compound, space group, case, functional, result
CuLaO3, "Ama2, no. 40", for T = 600 K, r²SCAN, lattice thermal conductivity 4.8 W/(m K); isotopically pure lattice thermal conductivity 4.8 W/(m K); lattice thermal conductivity in 100 nm grains 3.3 W/(m K); lattice thermal diffusivity 1.7 mm²/s; isochoric heat capacity 2.79 MJ/(m³ K); heat capacity weighted anharmonic linewidth percent of frequency 3.5
La2O2Te, P63/mmc, at 600 K, r²SCAN, lattice thermal conductivity (a) 3.5 W/(m K); lattice thermal conductivity (b) 3.5 W/(m K); lattice thermal conductivity (c) 3.6 W/(m K)